## α-cristobalite SiO2(101) with 4.9 single silanols per nm², reaction O-H* + MoCl5 → O-MoCl4* + HCl (first ligand exchange), 1.63 nm² cell
r2SCAN+rVV10 results
r(Mo-O), bond formed, in the product geometry: 1.79 angstrom